Simulation summary

Calculations on a Ga atom (bonded to 4 O; 3.50 Å from the defect) at interstitial H (charge -1; as H on metal; nearest metals Zn at 1.7 Å, In at 1.9 Å, In at 3.4 Å, Zn at 3.5 Å and Ga at 3.5 Å) in amorphous InGaZnO4 of low density (4.75 g/cm³) with HSE06 on r2SCAN geometries (remark: such values missed their lab check; a learned potential made the glass; usually not the lowest form at this charge; includes a lasting rearrangement of the glass) yield a C_Q (e²qQ/h) of ⁷¹Ga of -15.1 MHz. With HSE06 on r2SCAN geometries, we obtain for a Ga atom (bonded to 5 O; 3.90 Å from the defect) at an O vacancy holding one H (charge -1; as H on metal; the missing O was bonded to 3 Ga; nearest metals Ga at 1.7 Å, Ga at 1.8 Å, Ga at 2.5 Å, Ga at 3.0 Å and Ga at 3.7 Å) in amorphous-phase Ga2O3 (remark: such values missed their lab check; a learned potential made the glass; metals trap two of the electrons, and in HSE06 such forms are almost never as stable as charge +1) a C_Q (e²qQ/h) of ⁷¹Ga of -11.6 MHz.